## a-Si<sub>3</sub>N<sub>4</sub> with 4.3 NH<sub>2</sub>/nm² and 4.3 NH/nm², surface Si atom (bonded to 3 N, and to N of the adsorbate; 1.4 Å below the adsorbate-free surface's top heavy atom) beside intact adsorbed Sn(NMe2)4, surface concentration Γ = 0.86 nm⁻²
r²SCAN+rVV10 results
remark: one small patch, and a learned potential made the glass; the surface is metastable, as it has a lower form; partly dissociated, with a bond stretched by over 18%; a bond of the surface opens
d<sub>min</sub>(Si–N): 1.70 angstrom
largest bond length d(Si–N): 1.78 angstrom
Si(surface)-N(adsorbate) bond distance: 1.83 angstrom